When YMoO3 in Pnma is calculated with r²SCAN+U, the net magnetization μ_0M due to spin canting is 19.7 mT.